PrB₆ (111) [Pm-3m]/CuAl (10-1) [C2/m] stack by r2SCAN+rVV10 => work of separation 1.57 J/m², shortest distance across 2.03 Å, contact potential -0.51 eV
P-3m1 La2O3(0001) on P-31m CaSb2O6(11-20) by r2SCAN+rVV10 => work of separation 1.76 J/m², shortest distance across 1.95 Å, interface dipole -1.73 eV
CuAlS₂ (110) [I-42d] with a BeSe (110) [F-43m] overlayer by r2SCAN+rVV10 with dielectric-dependent hybrid r2SCAN band edges (remark: this method missed its lab check) => conduction offset (film less substrate) 0.13 eV
HfSi2 on Si(111), with segregated Au by r2SCAN with HSE06 band edges (remark: this method failed its lab check) => electron barrier 0.60 eV, hole barrier 0.52 eV